Calculated properties

We ran r²SCAN+U on CaLaFeMoO₆ in Pc and found that its average volume per atom is 12.2 Å^3/atom.
We ran r2SCAN meta-GGA on CsSr(CO₃)₂ in C2/c and found that its Cs 5p PDOS per atom integrated over occupied states is 6.0, its cesium 5p band centre (filled states only, Fermi level at zero) is -6.29 eV, its C 2p PDOS per atom integrated over occupied states is 1.3, its carbon 2p band centre (filled states only, Fermi level at zero) is -5.92 eV, its O 2p PDOS per atom integrated over occupied states is 4.7 and its oxygen 2p band centre (filled states only, Fermi level at zero) is -3.15 eV.